Simulation summary

calcium perrhenate in P-3m1
functional: r2SCAN+rVV10
hole eff. mass (directional harmonic avg.): 3.090 m_0

ordered Mg0.5Hg0.5Te in Pmn2_1
functional: LDA
hole eff. mass (directional harmonic avg.): 0.077 m_0
G_VRH: 13.96 GPa
Hill Young's modulus E_H: 37.41 GPa
VRH Poisson's ratio: 0.340
polycrystalline longitudinal sound velocity: 2.946 km/s

ordered Zn0.4Cd0.6S0.2Se0.8 in Imm2
functional: GLLB-SC
hole eff. mass (directional harmonic avg.): 0.331 m_0

Cu1 S3 Sc1 Sn1 in P2_1/m
functional: PBEsol
hole eff. mass (directional harmonic avg.): 0.520 m_0
G_VRH: 22.98 GPa
Hill Young's modulus E_H: 59.80 GPa
VRH Poisson's ratio: 0.301
polycrystalline longitudinal sound velocity: 4.120 km/s